Calculated properties

| crystal | space group | system | method | remark | result | experiment |
|---|---|---|---|---|---|---|
| Ga₄PSb₃ | No. 38 | neutral native phosphorus interstitial, 32-site supercell, all Δμ = 0 relative to the elemental phases | DFT-PBEsol | - | E_form 1.5 eV | - |
| ZrSiO₄ (zirconium silicate) | - | (001) film, around 13 Å in thickness | HSE06@PBE | - | theoretical smallest direct gap 6.344 eV | - |
| Bi₂O₂S (bismuth oxysulfide) | No. 139 | phosphorus at the oxygen position, substitution level 1/10 | DFT-PBEsol | - | ΔE_sub 5.4 eV | - |
| tetragonal hafnium oxide | - | fluorine at the oxygen position, F doping level: 25% | DFT-PBE | - | unit cell dimension c 5.429 Å; mean dopant-site bond length (CN = 2) 2.217 Å | - |
| hexagonal close-packed titanium(11-20) surface | - | 8.8-Å-thick slab | MEAM (force field) | - | surface energy γ 2.5 J m-2 | Ti (P63/mmc): mean surface energy = 1.7 J/m² |
| Ge₄SeSnTe₄ | No. 8 | antimony at the tellurium position (site 1 of 4), substitution level 1/12 | DFT-PBEsol | - | theoretical maximum bandgap in the neighbourhood of the Fermi energy 0.231 eV; theoretical occupied-unoccupied gap 0.000 eV | - |
| Cu3Au-type Cu₃Pt | - | rhodium at the copper position, substitution level 1/24 | DFT-PBE | - | a 3.736 Å; mean dopant-site bond length (CN = 12) 2.661 Å; relative variation of the volume per atom 0.666 % | - |
| In3AlGa2S3Se3 | Cm | - | PBE+D3(BJ) | - | ρ 4.634 g/cc; mean nearest-neighbor separation 2.490 Å; a 6.588 Å; b-axis lattice constant 11.41 Å; unit cell dimension c 16.09 Å; β (conventional cell) 90.00 degrees | - |
| RuTeTi | No. 216 | arsenic at the tellurium position, substitution level 1/8 | DFT-r2SCAN | - | ΔE_sub 0.4 eV | - |
| CsCl-type ruthenium aluminide(110) surface | - | 8.4-Å-thick slab | PET-MAD-S 1.6 (machine-learned potential) | - | surface energy γ 2.4 J m-2 | - |
| silicon-II | - | antimony at a substitutional site, substitution level 1/48 | DFT (LDA) | - | mean density of states in a window of roughly ±0.4 eV centred on E_F 0.383 states/eV per atom | - |
| YScInN3 | Imm2 | (010) surface, 9.4 Å film | DFT-r2SCAN | - | mean nearest-neighbor separation 2.277 Å; slab thickness d between the centres of the outermost atoms 7.131 Å; shortest interatomic distance 2.208 Å | - |
| CaPb3 | Pm-3m | - | DFT-PBE | doubtful | mean density of states in a window of roughly ±0.4 eV centred on E_F 0.512 states/eV per atom | - |
| Cs2PtIBr3 | Amm2 | Se substituting for I, 1 in 4 | r2SCANh | - | theoretical occupied-unoccupied gap 1.247 eV; total spin magnetic moment of the cell 1 μ_B; largest local spin magnetic moment μ_spin 0.397 μ_B | - |
| GaIn₃S₄ | No. 8 | - | PBE+D3(BJ) | - | a 16.09 Å; b-axis lattice constant 3.801 Å; unit cell dimension c 6.610 Å; ρ 4.499 g/cc; mean nearest-neighbor separation 2.457 Å; β (conventional cell) 97.91 degrees | - |
| HfSi3O8 | C2/m | N substituting for O (site 1 of 3), 6.25% N | DFT-PBEsol | - | a 8.586 Å; b-axis lattice constant 5.759 Å; unit cell dimension c 4.358 Å; mean dopant-site bond length (CN = 3) 1.901 Å; relative variation of the volume per atom 0.578 % | - |
| Mn₂P₂SSe₅ | - | sheet | DFT-PBEsol | not the ground state; doubtful: the cell and its end members may not have kept one structure | E_mix (reference: MnPSe₃ and MnPS₃ sheets of the same type) 2.212 meV per atom | - |
| Cu₄Pt | No. 166 | - | revPBE | - | mean density of states in a window of roughly ±0.2 eV centred on E_F 0.326 states/eV per atom | - |
| KAlMo₂O₈ (potassium aluminum molybdate) | No. 164 | (10-10) face, 9.7-Å-thick slab | DFT-PBE | - | EA 5.7 eV | - |
| O₂TiZr | No. 150 | - | DFT-PBEsol | doubtful: it includes the strain energy of another functional's geometry | enthalpy of mixing ΔH_mix from the P-62m end members TiO and ZrO 42.76 meV per atom | - |
| OSSn | No. 33 | - | DFT-PBEsol | doubtful: it includes the strain energy of another functional's geometry | heat of formation -0.8 eV/atom | - |
| In₄S₃Te | - | sheet | DFT-PBEsol | doubtful | ionisation energy 5.6 eV | - |
| GeO₄Sn | No. 31 | - | SCAN | doubtful: it includes the strain energy of another functional's geometry | heat of formation -1.8 eV/atom | - |
| Mo2SSe3 | P3m1 | neutral F interstitial, 24-atom cell | PBE+D3(BJ) | - | theoretical occupied-unoccupied gap 0.000 eV | - |